First-principles data

| crystal | space group | case | theory | remark | result | lab value |
|---|---|---|---|---|---|---|
| CoFe3MnNi (110) surface | P4mm | 5.2 Å slab | DFT-r2SCAN | doubtful | E_vac − EF 4.61 eV | - |
| alpha-FSY | - | - | DFT-HSE06 | - | lattice parameter a 3.769 Å; lattice constant c 6.818 Å | a = 3.77, c = 6.8 Å (α (PbFCl type), X-ray powder diffraction) |
| O4SnSr2 | P42/ncm | - | N12 | - | ΔHf -2.36 eV atom⁻¹ | - |
| INbO2 | Pnma | - | rev-vdW-DF2 | - | calculated smallest direct gap 0.970 eV | - |
| Ir3Ru (111) surface | Pm-3m | 6.6 Å slab | DFT (LDA) | doubtful: it includes the strain energy of another functional's geometry | E_surf 3.27 J/m² | - |
| MgScAu2 | P63/mmc | (10-10) surface, 11.8 Å film | DFT-r2SCAN | - | calculated bandgap 0.00 eV | - |
| Cd2EuSb2 | P-3m1 | neutral Cd-on-Eu antisite defect (Cd_Eu), 30-atom cell, μi = μi(pure element) | DFT-PBEsol | - | formation enthalpy 2.76 eV | - |
| AlGeMn | Pnma | - | PBEsol+DMFT | - | long-time d-shell moment in the paramagnet (maximum over sites) 0.143 μB; max. instantaneous d moment 1.812 μB | - |